Mn at the Σ13 (510) symmetric tilt boundary with a [001] tilt axis in bcc molybdenum, dopant on Mo site, 3.95 dopant atoms/nm²
functional: r2SCAN + Landauer transport
remark: this method missed its lab check on pure metals' clean boundaries; the functionals differ widely on the added resistance; what a magnetic solute adds depends strongly on the functional; the functionals differ on the solute's moment; may not be converged
AR_↑: 1.65 fΩ m²
spin-resolved specific resistance (spin down): 1.25 fΩ m²